{"formula": "hydroxylated monoclinic HfO2(-111), with 2.3 terminal OH and 2.3 bridging OH per nm²", "case": "surface Hf atom (bonded to 6 O, and to F of the adsorbate; 1.6 Å below the adsorbate-free surface's top heavy atom; one of 2 alike) beside intact adsorbed SiF4, coverage 0.76 per nm²", "xc": "HSE06 ΔSCF on r2SCAN+rVV10 geometries", "remark": "its lab check passed, but had no case like this; less sure for a transition metal in a compound", "Hf 4f7/2 chemical shift referenced to the substrate's own Hf 4f7/2 line [eV]": 0.35}